r²SCAN predicts that Ti substituting for Cu at the (211) twin boundary in θ-CuAl₂ (one Cu atom replaced by solute per 0.74 nm² of GB, 2.8 Å from the boundary plane) (remark: not checked against measurements; a lower, rearranged form isn't counted) has a segregation energy E_seg (zero: solute substituting in bulk CuAl₂, negative: bound) of -0.12 eV.